Computed values

Calculations on the copper selenide CuSe in P4/nmm (-2.25% axial strain in the [100] direction) with r²SCAN+D3(BJ) yield a computed bandgap of 0.0 eV.
Calculations on V2PtNiSi4 in Pm with DFT-LDA yield an atomic volume of 14 Å³ per atom.
Calculations on InGaPAs in R3m (biaxial ε_∥ = -0.75%, (0001) plane) with PET-MAD-S 1.6 (machine-learned potential) yield an energy relative to the unstrained structure of 1.137 meV/atom and a mean in-plane stress (negative in compression) of -1.012 GPa.
Calculations on ordered Mg0.25Zn0.75S in P3m1 (-1.2% axial strain in the [0001] direction) with GGA-PBEsol yield a cell length a of 3.845 angstrom, a c of 12.45 angstrom, a D_calc of 3.632 g cm⁻³, a mean NN distance of 2.327 angstrom, a shortest center-to-vertex distance in the Mg coordination polyhedron of 2.384 angstrom and a maximum distance from Mg to its first-shell neighbors of 2.438 angstrom.